Simulation summary

- ordered Sn₀.₂₅Si₀.₂₅Ge₀.₅ (R3m), under biaxial strain of +2% in the (10-10) plane, other dimensions fixed: PET-OMAD-S (machine-learned potential) elastic strain energy 8.533 meV atom⁻¹, half-trace of the in-plane stress tensor (compression negative) 2.625 GPa
- Ge₅C₃ (P-43m), uniaxial strain ε = -2% along [001]: PET-OMat-S (machine-learned potential) elastic strain energy 3.029 meV atom⁻¹, uniaxial normal stress (compression negative) -3.385 GPa
- Sn₂ScKO₆ (Pmm2), +1.5% isotropic strain within the (010) plane: DFT (PBE) elastic strain energy 3.297 meV atom⁻¹, half-trace of the in-plane stress tensor (compression negative) 2.709 GPa
- zinc-blende CuBr, ε = +1.6% along [110], all other strain components zero: PET-MAD-S 1.6 (machine-learned potential) elastic strain energy 1.275 meV atom⁻¹, uniaxial normal stress (compression negative) 1.129 GPa